Within vdW-DF, ZrPt2Se6 [P-3m1] (+2.4% biaxial strain in the (0001) plane, other dimensions held) is found to have a density of states N(E) averaged over approximately EF ± 0.2 eV of 0.154 states/eV per atom.
Within DFT-PBE, Ge1 Pb1 Pd5 [R3m] is found to have a density of states N(E) averaged over approximately EF ± 0.2 eV of 0.600 states/eV per atom.